Calculated properties

| Formula | Symmetry | Case | Method | Remark | Ionization potential (IP) [eV] |
|---|---|---|---|---|---|
| LiTl2TiCl6 | - | (10-10) film, about 12 Å thick (on the ordered crystal's own axes) | hybrid DFT (HSE06) | - | 5.80 |
| Pt3NiO8 | - | neutral Pt vacancy in a sheet, 36-atom cell | hybrid DFT (HSE06) | doubtful | 8.55 |
| (101)-oriented tetragonal iron thioindate surface | I-42m | film 4.9 angstroms in thickness | hybrid DFT (HSE06) | - | 6.33 |
| Mg3SnSe4 | I-42m | (100) surface, 12.3 Å film | DFT (PBEsol) | - | 5.33 |